Calculated properties

Q: What does RPBE//rev-vdW-DF2 give for B–N bond cleavage in adsorbed BN on Ir(211), leaving B* and N* (remark: the barrier may be too low, as DFT didn't follow the whole path)?
A: The activation barrier relative to the adsorbed reactant is 1.23 eV.

Q: What does r2SCAN+rVV10//rev-vdW-DF2 give for SiCl₂SiCl₃* → SiCl₃* + SiCl₂* on Ni/Si-terminated NiSi(111) (remark: the same calculation in rev-vdW-DF2 missed its lab check; an earlier saddle may be higher)?
A: The activation barrier relative to the adsorbed reactant is 0.38 eV.

Task: estimate the HSE06 ΔSCF result for an O atom (bonded to 1 H at 0.98 Å, 1 Si at 1.67 Å and 1 Al at 1.95 Å; bonded to the added H; 1.0 Å into the amorphous Al2O3 from the interface) at an O vacancy with added H (charge +3; 1.9 Å into the amorphous Al2O3 from the interface) in a stack of amorphous Al2O3 on amorphous SiO2 (remark: atoms' shifts narrowly missed their lab check; one small model of the interface; includes a wider rearrangement of the stack; atoms move off their sites; the passivant doesn't stay bonded at the defect).
Answer: O 1s core-level shift relative to the same atom in the defect-free structure 3.01 eV

Task: estimate the HSE06 on r2SCAN geometries result for a Zn atom (bonded to 4 O; 2.67 Å from the defect) at an O vacancy holding one H (charge -1; as H on metal; the missing O was bonded to 1 In, 1 Ga and 1 Zn; nearest metals Zn at 1.5 Å, Ga at 1.6 Å, In at 2.4 Å, Ga at 3.1 Å and Zn at 3.3 Å) in amorphous In-Ga-Zn oxide (In:Ga:Zn = 1:3:2) (remark: such values missed their lab check; a learned potential made the glass; the structure isn't a minimum in HSE06; metals trap two of the electrons, and in HSE06 such forms are almost never as stable as charge +1).
Answer: C_Q(⁶⁷Zn) -12.4 MHz

Q: What does r2SCAN+rVV10 give for BuSH adsorbed on bare monoclinic WO3(001) (0.92 intact molecules per nm²)?
A: The Bader net charge on the adsorbed molecule or its fragments is 0.17 e and the adsorption-induced vacuum level shift is -0.73 eV.

Q: What does RPBE ΔSCF on r2SCAN+rVV10 geometries give for an I atom (in ISi; bonded to Si) of reacted SiI4 (split into ISi (on Ru) and 3 × I (on Ru)) on clean (110) surface of RuAl (surface coverage 1.00 nm⁻²) (remark: not checked against measurements; other products may be lower; a charge-transfer final state, so the main line may lie higher)?
A: The I 3d5/2 core-electron binding energy shift (ΔCEBE) relative to I bound to Si in an isolated SiI₄ molecule once the adsorbate-free substrate's work function is added is -2.18 eV.

Q: What does scalar-relativistic MP2 give for a free pair of neutral potassium and rhodium atoms (ΔE = E_pair − ΣE_atom, lowest electronic state identified) (remark: not checked against measurements)?
A: The E_int at R = 0.8 Å is 304.7 eV, the E_int at R = 0.9 Å is 180.4 eV, the E_int at R = 1 Å is 109.7 eV, the E_int at R = 1.1 Å is 68.21 eV, the E_int at R = 1.2 Å is 42.59 eV and the E_int at R = 1.3 Å is 26.13 eV.

Task: estimate the DFT-LDA result for perovskite SrTiO3 with 1 Zr for Ti in 4 formula units ((001) film at +1% biaxial strain, space group P1, pseudocubic axes a ≤ b, single domain at 0 K and fixed strain) (remark: the same calculation in r2SCAN+rVV10 missed its lab check; for one orientation of the dopants; seems to include a switch that may be irreversible; the cell is polar, so this may be a frozen ferroelectric's response; r2SCAN+rVV10 missed a lab check of how strain shifts anatase's soft mode; omits the quantum motion that keeps real SrTiO3 non-polar).
Answer: electric-field-induced polarisation at 1 MV/cm along the softer of the two film-normal directions 24.16 μC/cm2 and energy-storage density W at 1 MV/cm normal to the film in the softer sense 10.64 J/cm³